{"formula": "MnCrTeSeBr", "sg": "Pnma", "xc": "r2SCAN meta-GGA", "net magnetic moment μ [μ_B/atom]": 1.6}
{"formula": "CsIrSe2", "sg": "P63/mmc", "xc": "DFT (PBE)", "net magnetic moment μ [μ_B/atom]": 0.0}